We ran LAK on r2SCAN geometries on an In atom (bonded to 5 O; 3.83 Å from the defect) at interstitial H (charge -1; as H on metal; nearest metals In at 1.7 Å, Zn at 2.5 Å, Ga at 2.7 Å, Ga at 2.7 Å and Ga at 3.6 Å) in amorphous InGaZnO4 generated with a cooling rate of 3 K/ps (remark: such values missed their lab check, which had only other elements; a learned potential made the glass; usually not the lowest form at this charge; includes a lasting rearrangement of the glass) and found that its quadrupole coupling C_Q of ¹¹⁵In is 354 MHz.